Within r2SCAN+rVV10, the band of the Al-O stretch of OH bonded to Al (mixed with the Si-O stretch of OH bonded to Al and Si; one mode per cell) at the reacting site after the step Al-O-H* + Hf(NMe2)4 → Al-O-Hf(NMe2)3* + HNMe2 (earlier: AlMe3 monomer binds at O-H and loses Me as CH4, then H2O replaces the grafted group's Me with OH, releasing CH4 (twice)) on α-cristobalite SiO2(101) with 4.9 single silanols per nm² (1.6 nm² cell) (remark: the product may have lower forms) is found to have a mean length of the stretching bonds of 1.729 Å, a Cartesian force constant between the bond's two atoms (along the bond) of 19.5 eV/Å² and a share of the named motion in the band of 37 %.